Simulation summary

r²SCAN gives rhombohedral ordered Mg$_{0.4}$Zn$_{0.6}$O (R-3m) a mean atomic volume of 9.6 A^3/atom.